{"formula": "Fe3Co2", "sg": "#69", "case": "ε_biax = -1% in the (100) plane", "xc": "MACE-MPA-0 (machine-learned potential)", "strain energy E_s [meV/atom]": 1.313, "average in-plane stress (tensile positive) [GPa]": -1.767}
{"formula": "Li4PCl", "sg": "#166", "case": "ε_biax = -1% in the (0001) plane", "xc": "MACE-MPA-0 (machine-learned potential)", "strain energy E_s [meV/atom]": 1.079, "average in-plane stress (tensile positive) [GPa]": -0.908}